Within SCAN+rVV10, tetragonal AlCuNi2 (P4/mmm) is found to have a N(E) within ~0.2 eV of EF of 0.246 states/eV per atom and a Fermi-surface average of vF of 4.668 10⁵ m/s.
Within MACE-MPA-0 (machine-learned potential), monoclinic AlLa4SiNO8 (P21/c) is found to have a heat of formation of -3.30 eV per atom.
Within MACE-MPA-0 (machine-learned potential), tetragonal Ti3Ca4O10 (I4/mmm) is found to have a mean atomic volume of 12.2 Å3/atom.
monoclinic C5H3Cl2HgI2P (C2/c) was studied in r2SCAN+D3(BJ), where its effective mass of electrons equals 1.15 mₑ.